- hexagonal lutetium polonide (LuPo) [P6_3/mmc]: PET-MAD-S 1.6 (machine-learned potential) bulk modulus B 50 GPa
- tetragonal AgAl2S4 [P-42m]: DFT-LDA bulk modulus B 50 GPa
- tetragonal PdNi3 [I4/mmm]: DFT (PBEsol) bulk modulus B 219 GPa
- trigonal La2Au6Si [P-3m1]: DFT (PBEsol) bulk modulus B 112 GPa
- orthorhombic SrAu2GeS2Se2 [P2_12_12], P21212 chemical order, 54% hetero-pairs: SevenNet-0 (machine-learned potential) bulk modulus B 14 GPa
- Ba3CaS4 [P4/mmm]: hybrid DFT (HSE06) bulk modulus B 46 GPa
- LaCo6As2 [P4/mmm]: PET-OMat-S (machine-learned potential) bulk modulus B 117 GPa
- B3P2As [Pmm2]: GFN1-xTB (tight binding) bulk modulus B 159 GPa
- trigonal InGaAlSb3 [P3m1]: PET-MAD-S 1.6 (machine-learned potential) bulk modulus B 47 GPa
- cubic CoSn [Pm-3m]: DFT (r2SCAN) bulk modulus B 133 GPa
- tetragonal Ag5Cu3 [I4mm]: hybrid DFT (HSE06) bulk modulus B 99 GPa
- monoclinic ordered Mg0.5Cd0.5Te0.25Se0.75 [Cm]: PET-OMAD-S (machine-learned potential) bulk modulus B 45 GPa
- CsRbBr2F4 [R-3m]: DFT (PBEsol) bulk modulus B 18 GPa
- Fe7Al [I4/mmm]: DFT-LDA bulk modulus B 228 GPa
- cubic TiPdPb [F-43m]: hybrid DFT (HSE06) bulk modulus B 124 GPa
- triclinic AgCuZnSnSe4 [P1]: PET-OMat-S (machine-learned potential) bulk modulus B 51 GPa
- orthorhombic RbNa2Bi [Pmmn]: WC bulk modulus B 12 GPa
- monoclinic Ag2CdSiSSe3 [Cm]: GAM bulk modulus B 40 GPa
- Ba2TaGeO6 [P4/mmm], on the lattice of Ba2TaSnO6: DFT (PBEsol) bulk modulus B 104 GPa
- rhombohedral CuGaTi2O6 [R3]: MACE-MPA-0 (machine-learned potential) bulk modulus B 175 GPa
- ZrHfSe2Te2 [P2/m]: r2SCAN+rVV10 bulk modulus B 29 GPa
- trigonal Sc2CuAl3 [P3m1], cell parameters taken from Sc2CuGa3: hybrid DFT (HSE06) bulk modulus B 100 GPa
- HgCd3Se2Te2 [P3m1]: PET-MAD-S 1.6+D3(BJ) (machine-learned potential) bulk modulus B 44 GPa
- Co3In2B2 [Cmmm]: DFT (r2SCAN) (remark: doubtful) bulk modulus B 143 GPa
- tetragonal Pd6CdSb [P4/mmm]: PET-OMAD-S (machine-learned potential) bulk modulus B 162 GPa
- trigonal HfNbCGe [P-3m1]: PET-OMAD-S (machine-learned potential) bulk modulus B 160 GPa
- trigonal Eu2In6Cd [P-3m1]: DFT (PBEsol) bulk modulus B 49 GPa
- tetragonal CaZn2O3 [I-4m2]: MACE-MPA-0 (machine-learned potential) bulk modulus B 96 GPa
- trigonal TlMgSbBr6 [P-31m]: DFT (PBEsol) (remark: doubtful: it relaxed to a cell whose proportions differ from the given one's by over 8%) bulk modulus B 9 GPa
- Ca2LuAgTe4 [P2/m]: PET-MAD-S 1.6 (machine-learned potential) bulk modulus B 47 GPa
- triclinic GeSeTe [P1]: rev-vdW-DF2 bulk modulus B 24 GPa
- rhombohedral SrMg2Au2Sn2 [R-3m]: PET-MAD-S 1.6 (machine-learned potential) bulk modulus B 52 GPa